## As2 F2 O1 Sr2 Ti2 in I4/mmm, no. 139, fixed Sr<sub>2</sub>Ti<sub>2</sub>Sb<sub>2</sub>OF<sub>2</sub> cell
TPSS results
density of states within about 0.2 eV of the Fermi level: 0.420 states/eV per atom

## Ag3InSn3Bi in Pmm2, at 4.5 GPa
HSE06 results
density of states within about 0.2 eV of the Fermi level: 0.261 states/eV per atom

## Mo1 Nb1 S4 in R3m, no. 160
GFN1-xTB (tight binding) results
remark: doubtful: it relaxed to a cell whose proportions differ from the given one's by over 8%
density of states within about 0.2 eV of the Fermi level: 0.748 states/eV per atom

## ε-Au<sub>3</sub>In
HISS results
density of states within about 0.2 eV of the Fermi level: 0.214 states/eV per atom